Calculated properties

SrMg2IrZn (space group #123); r²SCAN; formation enthalpy: -0.27 eV atom⁻¹
Hf4NiRh (space group #97); r²SCAN; formation enthalpy: -0.45 eV atom⁻¹
Sr2PdBi3 (space group #25); r2SCAN+rVV10; formation enthalpy: -0.68 eV atom⁻¹
LiPaBr4 (space group #12); r2SCAN+rVV10; formation enthalpy: -1.61 eV atom⁻¹
gadolinium zirconate (Gd2Zr2O7) (space group #14); r²SCAN; formation enthalpy: -3.67 eV atom⁻¹
V2IrPd (space group #123); r²SCAN; formation enthalpy: -0.41 eV atom⁻¹
K3Ba2NpO6 (space group #12); r²SCAN; formation enthalpy: -2.60 eV atom⁻¹
CdVBr4 (space group #12); r2SCAN+U+rVV10; formation enthalpy: -1.12 eV atom⁻¹
Tb3CuAl3Ge2 (space group #189); r²SCAN; formation enthalpy: -0.74 eV atom⁻¹
Ca4NiPt (space group #15); r²SCAN; formation enthalpy: -0.40 eV atom⁻¹
ScCoCuIn (space group #216); r²SCAN; formation enthalpy: -0.28 eV atom⁻¹
CrAu8 (space group #139); r²SCAN; formation enthalpy: -0.04 eV atom⁻¹